compound; space group; theory; shear modulus [GPa]; Young's modulus [GPa]
CaBiO2Cl; P21/m; r2SCAN+rVV10; 21; 56
LiLa2AgTe4; P-4; r2SCAN+rVV10; 15; 41